Calculated properties

tetragonal GeSi3 (P-4m2) by GW (G0W0@PBE) -> calculated minimum direct band gap 1.090 eV